## SiH3CH3 on the Ni/Si-terminated NiSi(010) surface (b < a < c setting)
rev-vdW-DF2 results
remark: this method missed its lab check on binding energies
harmonic free energy of adsorption at 10 Pa (200 °C): 0.32 eV
harmonic free energy of adsorption at 10 Pa (300 °C): 0.57 eV
harmonic free energy of adsorption at 10 Pa (400 °C): 0.81 eV

## an adlayer of atomic Cl on Al-terminated Al3Ti(110), 1.4 nm² cell
rev-vdW-DF2 results
remark: not checked against measurements
mean formation energy per adsorbate (0.7 per nm², against Cl2(g)): -2.28 eV
mean formation energy per adsorbate (2.9 per nm², against Cl2(g)): -2.29 eV
mean formation energy per adsorbate (4.3 per nm², against Cl2(g)): -2.28 eV

## cleavage of the RuCl2–OH bond in gas-phase RuCl2(OH)
B2GP-PLYP-D3(BJ)//ωB97X-D3(BJ) results
remark: not checked against measurements; a ground state's spin is unsure
bond dissociation energy at 0 K: 2.47 eV

## molybdenum in Im-3m, no. 229, Ir_Mo at the unstable stacking fault along the 1/2[11-1] slip path on (112)
PBEsol on r2SCAN geometries results
remark: not checked against measurements
segregation energy (on the site nearest the fault plane, negative if bound): -0.910 eV

## wurtzite gallium nitride, substitutional Al on the Ga site (AlGa), BTE-RTA at 300 K, neutral defect density of 1e20 cm^-3
PBEsol (partly with r2SCAN force constants) + T-matrix and Boltzmann transport results
remark: the same calculation in r2SCAN missed its lab check
phonon frequency (below which 50% of the heat is carried): 2.5 THz
phonon mean free path (below which 50% of the heat is carried): 660 nm

## monoclinic HfO2(001) on amorphous SiO2, Si atom (bonded to 4 O at 1.60 to 1.65 Å; 6.7 Å into the amorphous SiO2 from the interface) in a stack
HSE06 ΔSCF results
remark: atoms' shifts narrowly missed their lab check; one small model of the interface; the frozen core made Si's shifts 12% too large in test molecules
core-level Si 2p binding-energy shift (relative to the mean line inside the amorphous SiO2): 0.03 eV

## a free-standing (001) film of 4 cation layers cut from monoclinic (P21/c) Hf0.5Zr0.5O2, Hf and Zr in alternate planes, with 2 H2O taken up on each face per 27 Å² cell
HSE06 on r2SCAN+rVV10 geometries results
remark: the same calculation in r2SCAN+rVV10 missed its lab check
surface energy (mean of both faces, relative to the crystal and free H2O at 0 K): 0.02 J/m²
energy change from the bare film (per H2O taken up, negative if favorable): -1.238 eV

## dried amorphous SiO2 with 1.4 × 10¹⁴ free OH/cm² and strained, exposed surface Si, PCl3 adsorbed, 1.45 nm² slab cell, gas phase at 10 Pa
transition-state theory on HSE06-D3(BJ)//r2SCAN+rVV10 results
remark: not checked against measurements; one patch of a glass that a learned potential made; the slab has a lower form
log10 of the equilibrium fractional coverage by the intact molecule, ignoring reactions (250 °C): -5.9

## Al(111) with 0.9 Br/nm² on the terrace, etch step *AlBr2 + *Br → AlBr3(g) (the Al is an adatom, and takes Br from the terrace), 1.10 nm² supercell
RPBE//r2SCAN+rVV10 results
remark: not checked against measurements
activation barrier (from the start of the path): 0.06 eV
reverse barrier (from the adsorbed products): 0.26 eV
overall barrier (largest rise from any state to a later one, desorption included): 0.51 eV

## an adlayer of atomic Cl on Si-terminated NbSi2(10-12), 1.53 nm² cell
optB88-vdW//rev-vdW-DF2 results
remark: not checked against measurements; the surface itself rearranges
mean formation energy per adsorbate (6.5 per nm², against Cl2(g)): -2.19 eV
mean formation energy per adsorbate (7.8 per nm², against Cl2(g)): -2.05 eV
mean formation energy per adsorbate (9.1 per nm², against Cl2(g)): -1.96 eV
mean formation energy per adsorbate (11.1 per nm², against Cl2(g)): -1.80 eV

## single neon atom on a perfect, unsupported hexagonal SiO2 double layer
r2SCAN+rVV10 results
zero-point correction to the energy relative to the free gas (at the transition state for passing through): 0.026 eV

## half-Heusler HfRuSb
r²SCAN results
lattice constant a: 6.284 Å

## AlHF2 adsorbate on Rh(111)
detailed balance with unit sticking on rev-vdW-DF2 results
remark: this method missed its lab check on binding energies; a bond is so stretched that an adsorbate may be little more than its pieces
log10 of the desorption rate constant in s⁻¹ (200 °C): -8.0
log10 of the desorption rate constant in s⁻¹ (300 °C): -3.9
log10 of the desorption rate constant in s⁻¹ (400 °C): -1.0

## Cl-adsorbed δ-Ni2Si(100) (Ni termination, axis order b < a < c), supercell area of 1.05 nm²
rev-vdW-DF2 results
work function (1.0 per nm²): 5.23 eV
mean Bader charge per adsorbate (1.0 per nm²): -0.48 e
work function (1.9 per nm²): 5.47 eV
mean Bader charge per adsorbate (1.9 per nm²): -0.48 e
work function (3.8 per nm²): 5.83 eV
mean Bader charge per adsorbate (3.8 per nm²): -0.45 e

## the aqueous cleavage of the Si-O bond of Si(OH)3-OSi(OH)3 (a cluster model of SiO2) by H2SO4, 3 further explicit waters, etchant at 1 mol/L, its parts already together, an alternative to the lowest path found, associative path
ωB97M-V/SMD//B3LYP-D4 results
remark: this method missed its lab check
Gibbs energy barrier at 25 °C (largest rise from the reactants or any minimum reached first): 73.8 kJ/mol

## pseudomorphic Cu on clean W-terminated WC(0001)
r2SCAN+rVV10 results
biaxial misfit strain (positive if stretched) (against its own fcc (111)): 15.5 %

## BBB* dissociation to B2* + B* at the (211) surface of iridium
r2SCAN+rVV10//rev-vdW-DF2 results
remark: the same calculation in rev-vdW-DF2 missed its lab check; the saddle has no imaginary mode on a rigid slab; the surface itself rearranges; the barrier may be too low, as DFT didn't follow the whole path
activation barrier from the adsorbed reactant: 0.25 eV

## diamond cubic silicon, Au–C complex (Au_Si–C_i), charge 0, spin 3/2, about Cs symmetry, nucleus: Si with 4 Si at 2.32 to 2.36 Å, 3.39 Å from the atom with the most spin, mean of 2 alike
DD-PBE0 on HSE06 geometries results
remark: a state with opposed spins is lower; the ground state is unsure
net spin on the atom (in its Voronoi cell): 0.076 electrons

## gas-phase dissociative ionization e⁻ + InMe(OtBu) → In(OtBu)⁺ + CH3 + 2 e⁻
ωB97M-V//ωB97X-D3(BJ) results
remark: not checked against measurements
thermochemical threshold energy at 0 K: 8.83 eV

## Pt3Al in Pm-3m, no. 221, r2SCAN lattice parameters and atomic positions
r2SCAN with spin–orbit coupling results
remark: the lattice has imaginary phonons at 295 K in one or more functionals
ballistic conductance per area (across the (001) plane): 0.662 ×10¹⁵ S/m²
ballistic conductance per area (across the (110) plane): 0.625 ×10¹⁵ S/m²
ballistic conductance per area (across the (111) plane): 0.657 ×10¹⁵ S/m²

## the gas-phase dissociative electron attachment e⁻ + AlFBr → AlBr⁻ + F
B2GP-PLYP-D3(BJ)//ωB97X-D3(BJ) results
remark: not checked against measurements
thermochemical threshold energy at 0 K: 4.43 eV

## clean AlN(10-10) slab, C atom (bonded to 3 H and N; one of 4 alike) of intact adsorbed SiMe2(NMe2)2, θ = 1.08 nm⁻²
r2SCAN ΔSCF on r2SCAN+rVV10 geometries results
remark: not checked against measurements; at best metastable, as a reacted form is lower
core-level C 1s binding-energy shift (relative to C bonded to 3 H and N in gaseous SiMe2(NMe2)2): 0.49 eV
initial-state part of the C 1s shift (relative to C bonded to 3 H and N in gaseous SiMe2(NMe2)2): 1.78 eV
final-state (screening) part of the C 1s shift (relative to C bonded to 3 H and N in gaseous SiMe2(NMe2)2): -1.29 eV

## (Zn, Zr)-codoped w-AlN with Zn on 4.17% and Zr on 4.17% of cation sites, relaxed lattice parameters and positions (zero stress), one Al44Zn2Zr2N48 SQS, no configurational averaging
LDA results
static permittivity perpendicular to c (at fixed strain): 8.57
static permittivity along c (at fixed strain): 10.48

## amorphous In-Ga-Zn oxide (In:Ga:Zn = 2:1:1), O atom (bonded to 1 In and 3 Zn; to 1 In, 1 Ga and 2 Zn without the defect; 3.02 Å from the defect) at an O vacancy holding one H (charge +1; as H on metal; the missing O was bonded to 1 In, 1 Ga and 1 Zn; nearest metals Zn at 1.7 Å, In at 2.1 Å, Ga at 2.5 Å, Ga at 3.0 Å and Zn at 3.6 Å)
r²SCAN results
remark: such values missed their lab check; a learned potential made the glass; includes a lasting rearrangement of the glass
quadrupole coupling C_Q of ¹⁷O: 3.49 MHz
field-gradient asymmetry η: 0.75

## the gas-phase dissociative electron attachment e⁻ + InCl2I → InCl2⁻ + I
ωB97M-V//ωB97X-D3(BJ) results
remark: not checked against measurements
thermochemical threshold energy at 0 K: -0.75 eV

## electron-impact dissociative attachment of SnH2F gas forming SnH2 and F⁻
ωB97M-V//ωB97X-D3(BJ) results
remark: not checked against measurements
thermochemical threshold energy at 0 K: 0.53 eV

## amorphous InGaZnO4 of low density (5.53 g/cm³), O atom (bonded to 2 In and 1 Zn; 2.56 Å from the defect) at an O vacancy holding one H (charge -1; as H on metal; the missing O was bonded to 3 In and 1 Zn; nearest metals In at 1.7 Å, Zn at 2.0 Å, In at 2.5 Å, In at 2.7 Å and In at 2.8 Å)
LAK on r2SCAN geometries results
remark: such values missed their lab check; a learned potential made the glass; it may ionize in a larger cell; metals trap two of the electrons, and in HSE06 such forms are almost never as stable as charge +1
quadrupole coupling C_Q of ¹⁷O: 3.65 MHz

## gas-phase dissociative electron attachment e⁻ + Nb(NtBu)H2 → Nb(NtBu)H + H⁻
PBE0-D3(BJ)//ωB97X-D3(BJ) results
remark: not checked against measurements
thermochemical threshold energy at 0 K: 2.25 eV

## lithium–vanadium neutral-atom pair in isolation, ΔE = E_pair − ΣE_atom, lowest electronic state identified
scalar-relativistic CCSD(T) results
remark: not checked against measurements; less sure, as one determinant describes the pair poorly
interaction energy (1.6 Å apart): 1.634 eV
interaction energy (1.8 Å apart): 0.368 eV
interaction energy (2 Å apart): -0.352 eV
interaction energy (2.2 Å apart): -0.732 eV

## bare Pt(111), one impact of a neutral 4 eV Xe atom, incident at 45° from the normal, on a line that passes 1.59 Å from Pt at the top and 1.69 Å from Pt at the top, slab at 0 K, at the moment of the greatest force on the projectile
r²SCAN results
remark: not checked against measurements; one trajectory, not a mean
potential energy (relative to the slab at rest and the projectile far away): 1.55 eV

## InF3 bulk in R-3c, etch reaction InF3(s) + 3 HCl(g) → InCl3(g) + 3 HF(g)
HSE06-D3(BJ)//r2SCAN+rVV10 results
remark: only r2SCAN+rVV10 has a lab check's verdict
overall reaction energy per atom removed: 1.23 eV

## gaseous Zr(NEt2), name: (diethylamido)zirconium
ωB97M-V//ωB97X-D3(BJ) results
remark: not checked against measurements; a ground state's spin is unsure
vertical ionization energy: 5.74 eV
adiabatic ionization energy (the cation is rearranged): 5.56 eV
vertical electron affinity: 0.28 eV
adiabatic electron affinity: 0.45 eV